Calculated properties

HSE06 predicts that a Ta-on-Hf substitution paired with a S-on-O substitution in m-hafnium oxide (global-minimum configuration found for each charge state) (remark: not checked against measurements) has a relaxation volume of the defect with charge +1, electron chemical potential at the VBM of 1.0 Å³, a defect relaxation volume in charge state +1 at EF = E_CBM of 1.1 Å³, a strain derivative of the defect formation energy, dE_f/dε, for biaxial tension in the (001) plane, q = +1, EF at the VBM of -187 meV/% and a strain derivative of the defect formation energy under uniaxial tension along [100], charge state +1, Fermi level at the VBM of 37 meV/%.

r2SCAN+rVV10 gives the reaction O-H* + O-Sn(NMe2)3* → (O)2Sn(NMe2)2* + HNMe2 (later ligand exchange; following O-H* + Sn(NMe2)4 → O-Sn(NMe2)3* + HNMe2; the grafted Sn is bonded to one O of the surface) on α-cristobalite SiO2(101) with a single-silanol density of 4.9 nm⁻² (1.63 nm² surface cell) (remark: the saddle covers only a later part of the step) an outward dipole moment of the cell at the transition state relative to the unreacted surface of -0.07 e Å.